DFT results

According to HSE06 on r2SCAN geometries, an O atom (bonded to 3 Ga; 3.10 Å from the defect) at an O vacancy with one H 2.6 Å away (charge -1; as H on metal; the missing O was bonded to 3 Ga; the metals nearest to the vacant site are Ga at 1.4 Å, Ga at 1.6 Å, Ga at 2.2 Å, Ga at 3.4 Å and Zn at 3.4 Å) in amorphous Ga-Zn oxide (Ga:Zn = 2:1) (remark: such values missed their lab check; a learned potential made the glass; metals trap two of the electrons) has a ¹⁷O quadrupolar coupling constant C_Q of 6.22 MHz. According to r2SCAN meta-GGA, an O atom (bonded to 3 In and 1 Ga; 3.61 Å from the defect) at interstitial H (charge -1; as H on metal; nearest metals In at 1.7 Å, Ga at 2.6 Å, In at 2.8 Å, In at 3.0 Å and In at 3.4 Å) in a-In-Ga-O (cation ratio In:Ga = 2:1) (remark: not checked against measurements; a learned potential made the glass; usually not the lowest form at this charge; includes a lasting rearrangement of the glass; without the cell's charged background, about 0.2 eV higher per unit of positive charge; with the core hole its sign may differ) has a ΔEB(O 1s, initial state) with respect to the pristine-film O average of -0.05 eV and an initial-state O 1s core-level binding energy shift relative to the same atom in the defect-free structure of -0.10 eV. At the HSE06 hybrid DFT level, oxygen-site arsenic in zinc(II) oxide (overall spin moment 1 μB when the defect charge is +4, 0 μB when it is +3) (remark: it has rearranged away from the named sites; one charge is never the lowest (negative U); the same atoms are lower as another defect; an unsure charge correction; such energies were too low in their lab check) shows a vertical emission energy for recombination of a conduction band electron with the defect in charge state +4 of 1.12 eV and a vertical optical transition energy for hole ionization at q = +4 of 1.42 eV. According to PBEsol on r2SCAN+rVV10 geometries, a slab model of the antipolar orthorhombic Pbca ZrO₂ (001) surface (free-standing, 6 cation layers) (hkl in the 10.1 × 5.3 × 5.1 Å cell setting, 5 H₂O/53 Å² adsorbed on each face) (remark: the same calculation in r2SCAN+rVV10 missed its lab check; the bare film is only metastable) has a ΔE_ads per H₂O vs. the bare slab (exothermic if negative) of -1.423 eV. At the rev-vdW-DF2 + harmonic transition-state theory level, inward diffusion of H at the Si-terminated ZrSi2(021) surface (axes c < a < b, 1.6 H atoms/nm², from its most stable site on the surface to that up to 2.58 Å deep, no tunneling) (remark: not checked against measurements) shows a log₁₀ k (T = 200 °C, k in s⁻¹) of 4.1, a log₁₀ k (T = 300 °C, k in s⁻¹) of 5.7 and a log₁₀ k (T = 400 °C, k in s⁻¹) of 6.8. According to harmonic transition-state theory on r2SCAN+rVV10//rev-vdW-DF2, the splitting of surface-bound RhCl₃ into surface-bound RhCl₂ and Cl on the Al/Rh-terminated (110) face of RhAl already carrying 7.9 CH₃ adsorbates per square nanometer (supercell area of 1.01 nm²) (remark: the same calculation in rev-vdW-DF2 missed its lab check on clean surfaces' barriers; any barrier to entering the layer is left out; may be too fast, as any rise to the separated fragments isn't counted) has a log10 γ (reaction probability per gas-phase collision with the surface, no blocking by the layer, 300 °C) of 0.0. At the optB88-vdW on rev-vdW-DF2 geometries level, an ordered monolayer of the carboxylic acid C13H23F3O2 (R-COOH → RCOO* + ½ H2, R = 12,12,12-trifluorododecyl) on adsorbate-free Ni(111) surface (areal density 3.85 nm⁻², 1-molecule supercell) (remark: not checked against measurements) shows a ΔE_rxn per molecule (vs uncoated surface + gas, negative if favourable) of -2.31 eV. According to HSE06 on r2SCAN geometries, an interstitial metal atom, W, in a-SiN:H with hydrogen concentration of 20 at.% (in charge state +3, EF = (E_VBM + E_CBM)/2, averaged over the most favourable site per cell) (remark: not checked against measurements; the glass is a bond-switching model; the glass settled further in some cells) has a formation energy with μ_W set to the energy of an isolated W atom of -1.39 eV. According to HSE06+rVV10 on r2SCAN+rVV10 geometries, individual Nb atom on a free-standing 1H-WSe₂ monolayer in which O occupies one Se site of the upper Se plane (remark: not checked against measurements; the highest hop lies on one face, not in the crossing; assumes that the spin changes freely; at its deepest site the atom has taken the place of one W, which it pushed off; a lower state that displaces an atom of the sheet isn't counted) has a permeation barrier across the sheet, referenced to the lowest-energy site of 2.02 eV. According to PBEsol with a finer k-mesh on r2SCAN+rVV10 geometries, tetragonal (P4mm) KNbO₃(001) sandwiched between short-circuited Rh(001) electrodes (16-cation-layer film, bottom/top termination NbO₂/KO, fcc-Rh strained to the film lattice, abrupt monodomain model, upward polarization obtained by spontaneous switching of the downward state) (remark: the same calculation in HSE06 missed its lab check; a band edge is near the Fermi level in r2SCAN+rVV10, so carriers may spill into the film) has an electron Schottky barrier height with polarization pointing away from the interface of 0.08 eV, an n-type SBH (polarization into the interface) of 0.01 eV, a hole barrier Φh at the interface with negative bound polarization charge of 1.47 eV and a Φp (P pointing toward the interface) of 1.54 eV. According to HSE06-D3(BJ)//r2SCAN+rVV10, the etch step (*O)3SiF + HF(g) + NH3(g) → (*O)2SiF2 + *OH + NH3(g) (HF breaking the Si-O back bond, with NH3 as the proton's relay) on a-SiO₂ (1.4 free OH nm⁻²) (attack on the 1.65 Å bond of the Si with pre-reaction bonds to F (1.58 Å) and O (1.63, 1.63, 1.65 Å), in a cell of 1.45 nm²) (remark: one patch of a glass that a learned potential made; one site of one small amorphous model; the surface is metastable, as it has a lower form) has a theoretical electronic gap of the starting thin slab model, counting surface states of 6.94 eV, an energy of the highest occupied state of the initial slab, referenced to vacuum of -8.98 eV, a pre-reaction lowest unoccupied energy level of the slab with respect to vacuum of -2.03 eV, a theoretical electronic band gap of the thin slab model at the end of the step, including surface states, with any evolved gas removed of 6.96 eV, a vacuum-aligned highest occupied level of the product slab, free of gaseous products of -8.80 eV and a slab LUMO energy vs. vacuum after reaction, with any gas-phase product removed of -1.83 eV. According to r2SCAN meta-GGA, a Ga atom (bonded to 4 O; 3.86 Å from the defect) at interstitial H (charge -1; as H on metal; nearest metals Zn at 1.7 Å, Ga at 1.8 Å, Zn at 3.1 Å, Zn at 3.2 Å and Ga at 3.2 Å) in a-Ga-Zn-O (cation ratio Ga:Zn = 1:1) (remark: not checked against measurements; a learned potential made the glass; usually not the lowest form at this charge; without the cell's charged background, about 0.2 eV higher per unit of positive charge; with the core hole its sign may differ) has a ΔEB(Ga 1s, initial state) with respect to the pristine-film Ga average of -0.45 eV and an initial-state Ga 1s core-level binding energy shift relative to the same atom in the defect-free structure of -0.06 eV.